Pt-Co-Ni compound PtCo4Ni3 (Pmm2) by DFT-PBEsol => lowest optical phonon at the zone centre (negative if imaginary) 69.26 cm⁻¹
Lu5Se4S (I4/mmm), ε_biax = -1% in the (001) plane by DFT-r2SCAN => volume 21.4 Å³/atom